Calculated properties

Calculations on the formation of 2 NH2* from N2H4* on Ir(111) at a precoverage of 3.9 NH nm⁻² (1.03 nm² surface supercell) with optB88-vdW//rev-vdW-DF2 (remark: the same calculation in rev-vdW-DF2 missed its lab check on clean surfaces' barriers; the layer has a lower arrangement that the search missed; the search may have missed a lower arrangement of the layer; any barrier to entering the layer is left out) yield a transition-state energy relative to the gas-phase reactant of -0.83 eV.
With rev-vdW-DF2, we obtain for the reaction NH3* → NH2* + H* on Ru(0001) precovered with 0.6 cymene per nm² (1.59 nm² cell, cymene: p-cymene) (remark: this method missed its lab check on clean surfaces' barriers; any barrier to entering the layer is left out) a transition-state energy relative to the gas-phase reactant of 0.24 eV.
With rev-vdW-DF2, we obtain for the reaction Rh(C2H4)2(Cp)* → Rh(cyclo[CCHCHCHCH])(C2H4)2* + H* on Rh(211) precovered with 15.7 H per nm² (1.78 nm² surface supercell) (remark: this method missed its lab check on clean surfaces' barriers; any barrier to entering the layer is left out) a transition-state energy relative to the gas-phase reactant of -0.38 eV.
Calculations on H atom transfer from adsorbed SiHCl3 to the Si-terminated NbSi2(10-12) surface, leaving SiCl3* with RPBE//rev-vdW-DF2 (remark: the saddle is mainly another motion than the bond's breaking) yield a transition-state energy relative to the gas-phase reactant of 0.64 eV.
Calculations on I loss from SiFI3* to give SiFI2* and I* on the Si-terminated (10-11) facet of hexagonal-phase MoSi2 with RPBE//rev-vdW-DF2 yield a transition-state energy relative to the gas-phase reactant of 0.95 eV.
Calculations on MoO2Br2(a) → MoO2Br(a) + Br(a) on the Mo(110) surface with a preadsorbed oxygen density of 6.2 atoms/nm² (1.12 nm² surface supercell) with RPBE//rev-vdW-DF2 (remark: the layer rearranges into a higher form than its reference, and a lower one may exist) yield a transition-state energy relative to the gas-phase reactant of -1.50 eV and a coverage-induced shift of the transition-state energy from its clean-surface value, both relative to the gas phase of 1.56 eV.
With optB88-vdW//rev-vdW-DF2, we obtain for the reaction Ni(acac)2* → Ni(acac)* + acac* on Al/Ni-terminated NiAl(110) precovered with 2.4 CH3 per nm² (1.64 nm² cell, acac: acetylacetonate) (remark: the same calculation in rev-vdW-DF2 missed its lab check on clean surfaces' barriers; any barrier to entering the layer is left out; only an estimate, as no saddle converged) a transition-state energy relative to the gas-phase reactant of -1.37 eV.
Calculations on the elementary step *SiCl2I2 → *SiCl2I + *I on the Si/Ti-terminated (131) facet of TiSi2 (C54 structure, a < b < c) with r²SCAN+rVV10//rev-vdW-DF2 (remark: the same calculation in rev-vdW-DF2 missed its lab check; it probably has a faster way to split) yield a transition-state energy relative to the gas-phase reactant of -2.53 eV.